DFT results

La2O4Zn (I4/mmm)
functional: r²SCAN+rVV10
E_f: -3.1 eV/atom

Cs2O3Sn2 (R-3m), temperature: 300, carriers: holes, doping: 19
functional: AMSET in r²SCAN with spin-orbit coupling
AMSET hole drift mobility at T = 300 K: 45 cm²/Vs
Seebeck coefficient calculated with AMSET at 300 K and a hole concentration of 10¹⁹ cm⁻³: 149 μV K⁻¹
maximum p-type power factor at 300 K from AMSET: 3.4 μW/(cm K²)

BiCsP2Se6 (Pc)
functional: DFT (r2SCAN)
magnetic moment: 0.0 μB per atom

Ge2NaNi2 (I4/mmm)
functional: DFT (PBE)
E_f: -0.2 eV/atom